Simulation summary

BiSbTe3, 2D sheet
functional: GGA-PBEsol
electron affinity: 4.4 eV

BaEu2Cu6Al3 (C2/m, monoclinic), +3.6% (010) biaxial strain, out-of-plane dimension fixed
functional: HSE12s
calculated band gap: 0.0 eV

ScPtCuGa (F-43m, cubic)
functional: HSE
energy of formation: -0.8 eV per atom

RhGa2 (P4/mmm, tetragonal)
functional: r²SCAN
density of states within about 0.2 eV of the Fermi level: 0.432 states/eV per atom
mean Fermi velocity: 7.182 10⁵ m/s

VWIr10 (Imm2, orthorhombic)
functional: GGA-PBEsol
density of states within about 0.4 eV of the Fermi level: 0.830 states/eV per atom

Ti4CuAl (P4/mmm, tetragonal), under biaxial strain of -0.75% in the (110) plane
functional: MACE-MPA-0 (machine-learned potential)
volume: 16 Å³ per atom

Pd3Ga (Pm-3m)
functional: HSE
volume: 15 Å³ per atom

Hf5Si3 (P63/mcm, hexagonal)
functional: LAK
density of states within about 0.4 eV of the Fermi level: 0.466 states/eV per atom

IrPtRh4Ni2Al8 (Imm2, orthorhombic), uniaxially strained by -4.5% along [001]
functional: r²SCAN
lattice constant a: 6.367 Å
lattice constant b: 8.122 Å
lattice constant c: 8.119 Å
density: 8.956 g/cm³
mean distance to the nearest neighbour: 2.548 Å
shortest distance from Ir to its first shell of neighbours: 2.522 Å

BaPbSeTe (R3m, rhombohedral)
functional: r²SCAN
hole mass (harmonic mean over directions): 0.537 m_e

wolframite-type NiMoO4 (P2/c, monoclinic)
functional: MS2
net moment: 0.3 μB per atom

MgY5Mn3Ni3 (Imm2, orthorhombic)
functional: MACE-MPA-0 (machine-learned potential)
shear modulus (Hill average): 27.23 GPa
Young's modulus (Hill average): 70.32 GPa
Poisson's ratio (Hill average): 0.291
longitudinal speed of sound in a polycrystal: 4.095 km/s
transverse speed of sound in a polycrystal: 2.223 km/s
elastic Debye temperature: 270.6 K

MoGeO2 (P3m1)
functional: r²SCAN+rVV10
volume: 12 Å³ per atom

ordered Ti0.25Zr0.75SSe (P3m1, trigonal), keeping the TiW3S4Se4 lattice
functional: r²SCAN
density of states within about 0.4 eV of the Fermi level: 0.370 states/eV per atom

KBiTi2O6 (R3, rhombohedral)
functional: DSH
onset of strong absorption (10 per μm): 5.418 eV
reflectance at 589 nm: 14.70 %
refractive index at 589 nm: 2.244
extinction coefficient at 589 nm: 0.000
refractive index at 193 nm: 3.205
extinction coefficient at 193 nm: 1.494

ZrGeO4 (P4/nbm), +2% biaxial strain in the (001) plane
functional: r²SCAN+D3(BJ)
remark: doubtful
hole mass (harmonic mean over directions): 1.083 m_e